Computed values

Ca₂Zn₃InAl₄ (P4̄m2, No. 115) was studied in r2SCAN, where its shear modulus equals 41.7 GPa, its Young's modulus equals 102 GPa, its Poisson ratio equals 0.23, its density equals 4.10 g/cm³, its hydrostatic bulk modulus equals 63.0 GPa and its universal anisotropy index equals 0.07.